r2SCAN+rVV10 gives PtAlTe4 (C2/m) a formation energy of -0.39 eV/atom.

r2SCAN meta-GGA predicts that the (010) facet of monoclinic Sr2YbTaO6 (P2_1/c, monoclinic) (top layer O, then O and SrO) has a surface energy of 1.32 J/m2.

r2SCAN with HSE06 band edges predicts that V on Ir's site in Ir2S3 (Pbcn) has a unpaired electrons (charge +1) of 1, a unpaired electrons (charge 0) of 2 and a unpaired electrons (charge -1) of 3.

r2SCAN meta-GGA predicts that the (110) facet of orthorhombic CdGeAsP (I2_12_12_1, orthorhombic) (top layer P, then CdGe and, on the other side, top layer As, then CdGe) has a mean surface energy of 0.64 J/m² and a mean tensile surface stress averaged over directions of 0.8 N/m.